| crystal | case | theory | remark | vertical photoionization energy for electron emission from charge state -1 [eV] | vertical emission energy for radiative capture of a hole by the defect in charge state -1 [eV] |
|---|---|---|---|---|---|
| silicon | Sb_Si–C_Si complex, net magnetization 1 μB (q = 0), 0 μB (q = -1) | r2SCAN meta-GGA | one charge would lose its carrier to a band; such energies were too low in their lab check | 0.09 | 0.68 |